| compound | space group | theory | remark | energy relative to the C2/m structure [meV/atom] |
|---|---|---|---|---|
| Mg3ZnO4 | Cmmm | WC | doubtful: it includes the strain energy of another functional's geometry | 0.70 |
| MgZnO2 | R-3m | DFT (PBE) | - | 2.67 |
| 2H-Si$_{0.5}$Ge$_{0.5}$ | - | optB88-vdW | doubtful: it includes the strain energy of another functional's geometry | 26.40 |
| trigonal Se | P3221 | r²SCAN+D3(BJ) | - | -192.5 |
| cubic TiO$_2$ | Fm$\bar{3}$m | MACE-MPA-0+D3(BJ) (machine-learned potential) | - | 213.2 |
| MgAg$_2$ | C2/c | LAK | doubtful: it includes the strain energy of another functional's geometry | -17.02 |